{"compound": "HfTiAg₂", "space_group": "P4mm", "system": "Nb substituting for Hf, 1 in 8", "method": "SOGGA", "substitution energy [eV]": 0.74}
{"compound": "Zr₂IrCo", "space_group": "P4/mmm", "system": "Sc substituting for Zr, 1 in 16", "method": "HSE06 hybrid DFT", "remark": "not the ground state", "substitution energy [eV]": -0.32}
{"compound": "SrMg9Y2", "space_group": "C2/m", "system": "Cd substituting for Mg (site 2 of 3), 1 in 27", "method": "optPBE-vdW", "remark": "doubtful: it includes the strain energy of another functional's geometry", "substitution energy [eV]": -0.46}
{"compound": "CaLaPd5P2", "space_group": "P4/mmm", "system": "Sr substituting for Ca, 1 in 4", "method": "HSE06 hybrid DFT", "substitution energy [eV]": 0.58}